{"compound": "elementary step CNCNC* + * → CNC* + CN* on Ni(111)", "method": "rev-vdW-DF2", "nitrogen-carbon distance in the activated complex (bond being broken) [Å]": 1.96, "modulus of the imaginary harmonic frequency of the transition structure on a rigid slab [cm-1]": 313, "net adsorbate charge at the transition state from Bader analysis [e]": -1.25, "ΔE_ZPE‡ for the forward reaction [eV]": -0.06}
{"compound": "elementary step CH3CH(CH3)NC(CH3)(O)NC(CH3)CH3* + * → CH3CH(CH3)NC(CH3)O* + CH3C(CH3)N* on Co(0001)", "method": "rev-vdW-DF2", "nitrogen-carbon distance in the activated complex (bond being broken) [Å]": 1.84, "modulus of the imaginary harmonic frequency of the transition structure on a rigid slab [cm-1]": 274, "net adsorbate charge at the transition state from Bader analysis [e]": -1.39, "ΔE_ZPE‡ for the forward reaction [eV]": -0.07}
{"compound": "elementary step CHNC(CH3)NC* + * → CH3C(N)NC* + CH* on Ir(111)", "method": "rev-vdW-DF2", "nitrogen-carbon distance in the activated complex (bond being broken) [Å]": 2.10, "modulus of the imaginary harmonic frequency of the transition structure on a rigid slab [cm-1]": 435, "net adsorbate charge at the transition state from Bader analysis [e]": -0.79, "ΔE_ZPE‡ for the forward reaction [eV]": -0.09}
{"compound": "the reaction CH2NC* → CH2* + CN* on Mo/N-terminated β-Mo2N(001)", "method": "rev-vdW-DF2", "nitrogen-carbon distance in the activated complex (bond being broken) [Å]": 2.22, "modulus of the imaginary harmonic frequency of the transition structure on a rigid slab [cm-1]": 268, "net adsorbate charge at the transition state from Bader analysis [e]": -1.41, "ΔE_ZPE‡ for the forward reaction [eV]": -0.12}
{"compound": "elementary step CH2NC* + * → CH2* + CN* on Mo(110)", "method": "rev-vdW-DF2", "nitrogen-carbon distance in the activated complex (bond being broken) [Å]": 1.78, "modulus of the imaginary harmonic frequency of the transition structure on a rigid slab [cm-1]": 481, "net adsorbate charge at the transition state from Bader analysis [e]": -1.51, "ΔE_ZPE‡ for the forward reaction [eV]": -0.10}